Relaxed structures from a DFT study of S on Ge's site at the 30° Shockley partial in Ge (Fd-3m)

They can include metastable forms and reference structures, such as a clean host or a free molecule. Learned potentials proposed many of the starting structures, and made any amorphous part.

The defect in the dipole's cell (Ge575S), relaxed in r2SCAN:
576
Lattice="21.4749 -19.7064 0.976 20.3655 19.7064 -0.8394 0 0 16.0607" pbc="T T T"
Ge 12.514 9.428 -0.337
Ge 28.78 10.234 -0.268
Ge 17.222 6.148 -0.162
Ge 26.496 6.96 -0.183
Ge 26.474 9.409 -0.194
Ge 14.853 10.242 -0.218
Ge 14.878 12.714 -0.196
Ge 17.277 3.689 -0.092
Ge 24.246 3.684 -0.073
Ge 24.19 6.138 -0.131
Ge 19.544 6.96 -0.132
Ge 19.525 9.418 -0.15
Ge 21.845 10.235 -0.145
Ge 21.853 12.693 -0.117
Ge 17.218 13.522 -0.126
Ge 24.169 13.512 -0.143
Ge 24.207 15.969 -0.078
Ge 21.943 2.86 -0.048
Ge 17.276 15.985 -0.046
Ge 19.618 16.809 -0.024
Ge 19.752 -0.416 0.092
Ge 15.197 0.405 0.076
Ge 22.054 0.405 0.075
Ge 12.935 -0.432 0.155
Ge 12.97 -2.904 0.287
Ge 26.895 -2.855 0.268
Ge 29.332 -6.943 0.421
Ge 31.663 -3.6 0.443
Ge 10.749 -6.308 0.46
Ge 31.67 -6.096 0.523
Ge 10.742 -3.901 0.459
Ge 8.415 -7.037 0.591
Ge 6.143 -2.895 0.702
Ge 34.027 -2.842 0.852
Ge 6.209 -0.409 0.873
Ge 3.954 0.429 0.97
Ge 41.272 -0.423 1.121
Ge 38.975 0.418 1.189
Ge 4.235 2.887 1.2
Ge 34.371 -0.379 1.257
S 32.235 0.648 1.255
Ge 6.604 3.688 1.28
Ge 6.649 6.156 1.367
Ge 34.607 3.733 1.464
Ge 34.571 6.186 1.525
Ge 32.281 2.992 1.638
Ge 8.998 6.943 1.579
Ge 11.345 10.275 1.641
Ge 13.711 6.139 1.747
Ge 29.975 6.968 1.701
Ge 29.954 9.419 1.712
Ge 9.602 -0.655 1.794
Ge 11.435 2.811 1.753
Ge 13.754 3.673 1.833
Ge 27.669 6.15 1.813
Ge 16.039 6.964 1.828
Ge 16.027 9.429 1.805
Ge 25.314 10.225 1.821
Ge 25.314 12.675 1.844
Ge 18.458 2.863 1.94
Ge 25.422 2.864 1.935
Ge 20.77 3.681 1.946
Ge 27.715 3.698 1.868
Ge 20.712 6.138 1.884
Ge 23.025 6.955 1.874
Ge 23.002 9.409 1.859
Ge 18.358 10.238 1.853
Ge 18.375 12.7 1.882
Ge 20.702 13.518 1.9
Ge 30.174 -0.371 2.003
Ge 25.571 0.41 2.046
Ge 20.754 15.976 1.973
Ge 23.077 16.805 1.954
Ge 16.287 -0.421 2.135
Ge 23.264 -0.418 2.076
Ge 11.749 0.383 2.134
Ge 18.587 0.408 2.094
Ge 18.759 -16.815 2.192
Ge 21.086 -15.986 2.171
Ge 21.139 -13.525 2.246
Ge 21.068 -3.692 2.21
Ge 16.421 -2.878 2.226
Ge 23.382 -2.872 2.217
Ge 16.521 -12.706 2.298
Ge 23.468 -12.703 2.262
Ge 16.519 -10.251 2.328
Ge 23.487 -10.238 2.294
Ge 18.833 -9.428 2.29
Ge 25.82 -9.419 2.343
Ge 18.811 -6.971 2.278
Ge 25.815 -6.948 2.323
Ge 14.173 -6.171 2.346
Ge 21.125 -6.149 2.268
Ge 14.129 -3.716 2.292
Ge 28.114 -3.636 2.321
Ge 28.152 -6.118 2.403
Ge 9.583 -3.013 2.432
Ge 30.48 -2.812 2.415
Ge 30.493 -10.276 2.511
Ge 11.898 -9.469 2.456
Ge 11.883 -7.029 2.479
Ge 32.838 -6.943 2.577
Ge 7.256 -6.22 2.611
Ge 7.278 -3.781 2.653
Ge 35.184 -6.151 2.773
Ge 7.58 0.374 2.799
Ge 35.222 -3.679 2.869
Ge 37.589 -2.886 2.943
Ge 2.842 -0.429 2.968
Ge 0.564 0.418 3.024
Ge 37.772 -0.418 3.169
Ge 35.485 0.463 3.319
Ge 7.803 2.823 3.269
Ge 35.676 2.924 3.479
Ge 10.177 6.083 3.624
Ge 33.436 6.982 3.567
Ge 10.173 3.585 3.686
Ge 31.158 3.681 3.748
Ge 31.141 6.144 3.683
Ge 12.511 6.943 3.726
Ge 12.514 9.428 3.679
Ge 28.789 10.234 3.731
Ge 26.505 6.962 3.828
Ge 26.479 9.414 3.816
Ge 14.849 10.252 3.798
Ge 14.868 12.727 3.824
Ge 14.95 2.855 3.885
Ge 28.862 2.89 3.883
Ge 17.271 3.681 3.925
Ge 24.255 3.683 3.937
Ge 17.217 6.142 3.853
Ge 24.198 6.139 3.879
Ge 19.54 6.957 3.882
Ge 19.524 9.417 3.863
Ge 21.845 10.235 3.869
Ge 21.86 12.694 3.895
Ge 17.212 13.523 3.889
Ge 24.179 13.513 3.868
Ge 24.227 15.972 3.931
Ge 21.951 2.861 3.962
Ge 17.264 15.984 3.972
Ge 19.603 16.809 3.991
Ge 19.792 -0.416 4.09
Ge 26.749 -0.413 4.068
Ge 15.075 0.401 4.122
Ge 22.09 0.406 4.069
Ge 29.055 0.449 4.053
Ge 22.223 -16.817 4.167
Ge 17.63 -15.98 4.228
Ge 24.562 -15.986 4.191
Ge 17.593 -3.701 4.232
Ge 24.569 -3.689 4.245
Ge 19.896 -2.872 4.206
Ge 12.768 -0.457 4.232
Ge 17.665 -13.524 4.295
Ge 24.621 -13.524 4.272
Ge 19.983 -12.702 4.263
Ge 26.961 -12.713 4.339
Ge 19.994 -10.244 4.294
Ge 15.364 -9.438 4.348
Ge 22.315 -9.425 4.298
Ge 15.344 -6.985 4.34
Ge 22.297 -6.965 4.283
Ge 17.649 -6.156 4.287
Ge 24.621 -6.149 4.314
Ge 12.972 -2.905 4.308
Ge 26.891 -2.862 4.294
Ge 13.065 -10.286 4.428
Ge 26.987 -10.242 4.366
Ge 29.334 -6.941 4.445
Ge 29.325 -9.427 4.488
Ge 10.702 -6.177 4.483
Ge 31.668 -6.085 4.547
Ge 10.685 -3.714 4.49
Ge 31.7 -3.59 4.517
Ge 8.408 -7.025 4.599
Ge 6.187 -2.927 4.705
Ge 6.403 -0.46 4.82
Ge 34.072 -2.815 4.876
Ge 4.101 0.407 4.935
Ge 41.224 -0.424 5.135
Ge 38.937 0.415 5.205
Ge 4.257 2.877 5.202
Ge 34.23 -0.363 5.254
Ge 6.618 3.68 5.274
Ge 6.658 6.151 5.371
Ge 34.543 3.767 5.519
Ge 34.582 6.202 5.563
Ge 9.003 6.943 5.589
Ge 32.289 2.864 5.745
Ge 29.97 6.973 5.709
Ge 29.952 9.42 5.713
Ge 11.347 10.278 5.657
Ge 11.405 2.793 5.783
Ge 13.701 6.127 5.766
Ge 27.666 6.149 5.829
Ge 16.032 6.956 5.842
Ge 16.025 9.423 5.816
Ge 25.314 10.222 5.834
Ge 13.738 3.654 5.852
Ge 27.707 3.699 5.898
Ge 20.715 6.137 5.895
Ge 23.028 6.954 5.885
Ge 23.002 9.408 5.871
Ge 18.357 10.235 5.866
Ge 18.378 12.697 5.892
Ge 25.309 12.671 5.863
Ge 20.706 13.518 5.909
Ge 18.463 2.864 5.951
Ge 25.416 2.864 5.953
Ge 20.774 3.681 5.956
Ge 20.761 15.977 5.978
Ge 23.086 16.809 5.958
Ge 16.325 -0.423 6.1
Ge 23.249 -0.419 6.093
Ge 30.223 -0.349 6.086
Ge 18.614 0.409 6.074
Ge 25.55 0.409 6.064
Ge 18.754 -16.82 6.214
Ge 21.079 -15.987 6.189
Ge 21.068 -3.691 6.226
Ge 16.426 -2.88 6.231
Ge 23.381 -2.873 6.232
Ge 21.132 -13.528 6.262
Ge 16.524 -12.693 6.321
Ge 23.458 -12.705 6.279
Ge 16.525 -10.242 6.348
Ge 23.478 -10.244 6.31
Ge 18.836 -9.422 6.308
Ge 18.812 -6.967 6.297
Ge 25.8 -6.966 6.339
Ge 21.125 -6.148 6.285
Ge 14.135 -3.719 6.311
Ge 28.095 -3.675 6.339
Ge 11.577 0.356 6.256
Ge 11.899 -9.476 6.439
Ge 25.808 -9.43 6.36
Ge 11.887 -7.037 6.439
Ge 14.178 -6.174 6.352
Ge 28.128 -6.141 6.421
Ge 30.407 -2.795 6.425
Ge 30.495 -10.275 6.525
Ge 32.84 -6.941 6.595
Ge 7.249 -6.227 6.63
Ge 9.551 -3.002 6.58
Ge 32.409 0.576 6.601
Ge 7.256 -3.79 6.701
Ge 35.183 -6.138 6.802
Ge 35.225 -3.664 6.892
Ge 2.891 -0.422 6.923
Ge 7.397 0.413 6.921
Ge 37.598 -2.882 6.968
Ge 0.601 0.416 6.991
Ge 37.816 -0.421 7.221
Ge 9.532 -0.649 7.255
Ge 35.523 0.407 7.276
Ge 7.767 2.847 7.302
Ge 35.672 2.882 7.469
Ge 10.168 6.088 7.642
Ge 33.42 7.018 7.588
Ge 10.155 3.593 7.706
Ge 31.126 3.784 7.711
Ge 31.109 6.217 7.727
Ge 12.506 6.942 7.742
Ge 12.515 9.427 7.692
Ge 28.78 10.232 7.735
Ge 26.497 6.96 7.842
Ge 26.474 9.409 7.83
Ge 14.854 10.243 7.811
Ge 14.88 12.714 7.831
Ge 14.965 2.854 7.896
Ge 28.866 2.888 7.906
Ge 17.279 3.689 7.936
Ge 17.224 6.148 7.866
Ge 24.192 6.136 7.893
Ge 19.546 6.96 7.895
Ge 19.526 9.418 7.878
Ge 21.846 10.234 7.883
Ge 21.853 12.693 7.911
Ge 17.222 13.517 7.903
Ge 24.169 13.512 7.884
Ge 24.206 15.97 7.949
Ge 28.951 0.426 8.016
Ge 21.943 2.86 7.978
Ge 24.245 3.682 7.953
Ge 17.285 15.977 7.978
Ge 19.626 16.807 8.005
Ge 19.757 -0.416 8.111
Ge 26.681 -0.414 8.108
Ge 15.2 0.404 8.104
Ge 22.06 0.404 8.086
Ge 22.235 -16.819 8.173
Ge 17.616 -15.987 8.245
Ge 24.573 -15.991 8.195
Ge 17.588 -3.693 8.249
Ge 19.891 -2.871 8.221
Ge 12.936 -0.432 8.184
Ge 17.665 -13.53 8.31
Ge 24.626 -13.529 8.279
Ge 19.981 -12.706 8.28
Ge 26.966 -12.724 8.349
Ge 19.993 -10.248 8.31
Ge 22.312 -9.428 8.315
Ge 22.294 -6.969 8.3
Ge 24.615 -6.154 8.329
Ge 17.642 -6.149 8.303
Ge 24.56 -3.696 8.263
Ge 12.971 -2.904 8.315
Ge 26.876 -2.866 8.304
Ge 26.987 -10.252 8.378
Ge 15.361 -9.427 8.365
Ge 15.336 -6.977 8.358
Ge 13.051 -10.245 8.45
Ge 29.323 -9.433 8.503
Ge 29.327 -6.95 8.457
Ge 10.749 -6.308 8.486
Ge 10.742 -3.901 8.486
Ge 31.66 -3.591 8.499
Ge 8.415 -7.038 8.604
Ge 31.66 -6.085 8.559
Ge 6.143 -2.897 8.728
Ge 34.025 -2.806 8.886
Ge 6.204 -0.41 8.899
Ge 3.947 0.428 8.996
Ge 41.316 -0.428 9.142
Ge 39.04 0.414 9.199
Ge 4.235 2.886 9.229
Ge 34.25 -0.345 9.284
Ge 6.604 3.687 9.309
Ge 6.649 6.155 9.397
Ge 34.563 3.752 9.509
Ge 34.584 6.193 9.561
Ge 8.998 6.941 9.61
Ge 32.245 3.012 9.729
Ge 29.938 7.044 9.725
Ge 29.935 9.472 9.738
Ge 11.347 10.274 9.67
Ge 9.599 -0.656 9.822
Ge 11.435 2.81 9.783
Ge 13.713 6.138 9.777
Ge 27.657 6.16 9.847
Ge 16.029 9.428 9.834
Ge 25.315 10.227 9.848
Ge 13.755 3.671 9.862
Ge 27.698 3.706 9.903
Ge 20.713 6.138 9.913
Ge 16.041 6.962 9.858
Ge 23.027 6.955 9.901
Ge 23.003 9.409 9.887
Ge 18.361 10.236 9.884
Ge 18.379 12.697 9.912
Ge 25.314 12.676 9.872
Ge 20.705 13.516 9.93
Ge 18.459 2.864 9.969
Ge 25.407 2.87 9.97
Ge 20.771 3.681 9.975
Ge 20.759 15.974 10.003
Ge 23.082 16.804 9.984
Ge 23.22 -0.419 10.111
Ge 30.077 -0.386 10.058
Ge 18.594 0.409 10.12
Ge 25.502 0.414 10.085
Ge 18.774 -16.819 10.217
Ge 21.092 -15.986 10.199
Ge 21.064 -3.693 10.241
Ge 23.374 -2.873 10.247
Ge 16.293 -0.419 10.163
Ge 11.748 0.382 10.163
Ge 21.141 -13.528 10.274
Ge 16.523 -12.691 10.33
Ge 23.467 -12.709 10.292
Ge 23.481 -10.247 10.324
Ge 18.836 -9.422 10.32
Ge 18.811 -6.968 10.309
Ge 21.123 -6.149 10.299
Ge 14.131 -3.711 10.321
Ge 16.424 -2.875 10.255
Ge 16.525 -10.241 10.36
Ge 25.81 -9.433 10.373
Ge 25.797 -6.969 10.353
Ge 14.175 -6.165 10.375
Ge 28.124 -6.145 10.434
Ge 28.08 -3.679 10.352
Ge 30.398 -2.813 10.43
Ge 32.236 0.651 10.355
Ge 30.494 -10.278 10.54
Ge 11.894 -9.456 10.488
Ge 11.883 -7.019 10.51
Ge 9.583 -3.014 10.461
Ge 32.843 -6.945 10.599
Ge 7.258 -6.225 10.634
Ge 7.279 -3.784 10.679
Ge 35.19 -6.15 10.8
Ge 7.574 0.372 10.829
Ge 35.234 -3.679 10.87
Ge 37.609 -2.891 10.965
Ge 2.85 -0.43 11.004
Ge 0.575 0.416 11.062
Ge 37.894 -0.433 11.184
Ge 35.629 0.393 11.243
Ge 7.801 2.822 11.3
Ge 35.7 2.875 11.463
Ge 33.43 7.008 11.587
Ge 10.173 3.583 11.716
Ge 31.102 3.886 11.716
Ge 10.177 6.081 11.654
Ge 31.091 6.292 11.721
Ge 12.516 9.426 11.707
Ge 12.512 6.94 11.755
Ge 26.474 9.423 11.85
Ge 14.852 10.249 11.828
Ge 28.78 10.254 11.77
Ge 14.873 12.723 11.848
Ge 14.951 2.855 11.915
Ge 28.871 2.894 11.9
Ge 17.219 6.142 11.884
Ge 24.192 6.143 11.913
Ge 19.542 6.957 11.913
Ge 26.496 6.973 11.858
Ge 19.526 9.416 11.895
Ge 21.847 10.234 11.9
Ge 21.861 12.693 11.927
Ge 17.217 13.519 11.921
Ge 24.181 13.512 11.9
Ge 28.907 0.422 12.045
Ge 21.944 2.864 11.997
Ge 17.273 3.681 11.955
Ge 24.244 3.689 11.971
Ge 17.272 15.979 11.996
Ge 24.228 15.971 11.964
Ge 19.611 16.807 12.023
Ge 19.783 -0.414 12.129
Ge 26.64 -0.411 12.118
Ge 22.075 0.409 12.112
Ge 22.23 -16.817 12.195
Ge 17.634 -15.982 12.245
Ge 24.567 -15.986 12.222
Ge 19.895 -2.87 12.238
Ge 15.079 0.402 12.152
Ge 17.672 -13.526 12.316
Ge 24.623 -13.525 12.303
Ge 19.987 -12.703 12.291
Ge 19.994 -10.244 12.324
Ge 22.314 -9.427 12.328
Ge 22.292 -6.968 12.315
Ge 17.651 -6.15 12.318
Ge 24.613 -6.154 12.344
Ge 17.594 -3.697 12.264
Ge 24.556 -3.696 12.278
Ge 12.973 -2.903 12.338
Ge 26.869 -2.861 12.317
Ge 12.771 -0.455 12.261
Ge 26.962 -12.714 12.37
Ge 26.987 -10.244 12.395
Ge 15.368 -9.423 12.377
Ge 15.346 -6.973 12.371
Ge 13.069 -10.267 12.458
Ge 29.326 -9.43 12.518
Ge 29.334 -6.946 12.468
Ge 10.7 -6.172 12.515
Ge 10.685 -3.71 12.521
Ge 31.685 -3.595 12.498
Ge 8.403 -7.011 12.635
Ge 31.672 -6.089 12.565
Ge 6.19 -2.933 12.738
Ge 34.076 -2.847 12.881
Ge 6.403 -0.464 12.855
Ge 32.301 0.645 12.931
Ge 4.101 0.405 12.974
Ge 34.447 -0.413 13.231
Ge 41.248 -0.427 13.185
Ge 38.97 0.415 13.241
Ge 4.258 2.876 13.235
Ge 6.618 3.679 13.306
Ge 6.659 6.151 13.402
Ge 34.588 3.777 13.488
Ge 32.294 2.991 13.62
Ge 34.594 6.213 13.568
Ge 9.004 6.941 13.62
Ge 11.348 10.274 13.685
Ge 11.405 2.792 13.814
Ge 13.701 6.127 13.797
Ge 29.945 7.027 13.759
Ge 16.026 9.422 13.847
Ge 29.941 9.46 13.766
Ge 13.738 3.654 13.883
Ge 27.701 3.708 13.899
Ge 20.714 6.139 13.93
Ge 27.657 6.161 13.86
Ge 16.033 6.955 13.873
Ge 23.026 6.955 13.92
Ge 23.001 9.409 13.906
Ge 18.358 10.235 13.899
Ge 25.312 10.224 13.87
Ge 18.378 12.698 13.926
Ge 25.309 12.672 13.898
Ge 20.706 13.517 13.943
Ge 30.274 -0.354 13.968
Ge 18.461 2.865 13.985
Ge 25.41 2.871 13.986
Ge 20.771 3.683 13.992
Ge 20.76 15.977 14.013
Ge 23.087 16.808 13.992
Ge 16.322 -0.422 14.135
Ge 23.227 -0.417 14.148
Ge 18.61 0.41 14.113
Ge 25.517 0.416 14.119
Ge 18.766 -16.818 14.23
Ge 21.088 -15.984 14.217
Ge 21.137 -13.525 14.291
Ge 16.534 -12.684 14.338
Ge 23.463 -12.701 14.31
Ge 23.483 -10.239 14.34
Ge 18.839 -9.418 14.337
Ge 18.812 -6.964 14.329
Ge 21.125 -6.146 14.317
Ge 14.135 -3.716 14.343
Ge 21.066 -3.69 14.26
Ge 16.426 -2.878 14.263
Ge 23.378 -2.871 14.266
Ge 11.578 0.356 14.286
Ge 16.529 -10.235 14.373
Ge 25.814 -9.424 14.39
Ge 25.806 -6.958 14.367
Ge 14.179 -6.17 14.383
Ge 28.138 -6.13 14.443
Ge 28.1 -3.658 14.357
Ge 30.43 -2.793 14.419
Ge 11.898 -9.467 14.47
Ge 11.887 -7.03 14.472
Ge 30.496 -10.277 14.554
Ge 32.842 -6.945 14.614
Ge 9.551 -3.002 14.613
Ge 7.249 -6.227 14.672
Ge 7.257 -3.79 14.738
Ge 35.186 -6.15 14.83
Ge 35.23 -3.676 14.907
Ge 37.598 -2.889 14.99
Ge 2.891 -0.423 14.967
Ge 0.6 0.416 15.042
Ge 7.4 0.411 14.953
Ge 37.798 -0.424 15.238
Ge 9.534 -0.65 15.288
Ge 35.511 0.439 15.293
Ge 7.768 2.846 15.334
Ge 35.686 2.903 15.46
Ge 33.433 7.012 15.599
Ge 10.156 3.592 15.738
Ge 31.144 3.739 15.681
Ge 10.168 6.087 15.673
Ge 31.131 6.191 15.721
Ge 12.506 6.943 15.773
Ge 14.964 2.854 15.928
Ge 28.868 2.904 15.905
Ge 29.066 0.455 15.981
Ge 26.757 -0.405 16.109
Ge 22.233 -16.817 16.207
Ge 24.573 -15.99 16.228
Ge 17.635 -15.982 16.261
Ge 17.666 -13.525 16.332
Ge 24.627 -13.527 16.311
Ge 19.985 -12.703 16.309
Ge 19.996 -10.244 16.34
Ge 22.317 -9.423 16.345
Ge 22.301 -6.963 16.331
Ge 17.64 -6.15 16.335
Ge 17.587 -3.694 16.281
Ge 24.571 -3.686 16.293
Ge 19.889 -2.871 16.254
Ge 26.967 -12.721 16.38
Ge 26.99 -10.247 16.408
Ge 15.363 -9.43 16.393
Ge 15.335 -6.979 16.389
Ge 24.625 -6.145 16.359
Ge 13.053 -10.248 16.475
Ge 29.327 -9.429 16.532
